Computed values

With G0W0@ωB97X-D3(BJ)//ωB97X-D3(BJ), we obtain for gaseous SiMe2(SMe) (name: (methanethiolato)dimethylsilicon) (remark: not checked against measurements) a vertical ionization energy from occupied level 1 (counted from the HOMO, degenerate levels as one) of 7.4 eV, a vertical ionization energy from occupied level 2 (counted from the HOMO, degenerate levels as one) of 9.2 eV, a vertical ionization energy from occupied level 3 (counted from the HOMO, degenerate levels as one) of 9.5 eV, a vertical ionization energy from occupied level 4 (counted from the HOMO, degenerate levels as one) of 10.5 eV, a vertical ionization energy from occupied level 5 (counted from the HOMO, degenerate levels as one) of 10.8 eV and a vertical ionization energy from occupied level 6 (counted from the HOMO, degenerate levels as one) of 11.3 eV.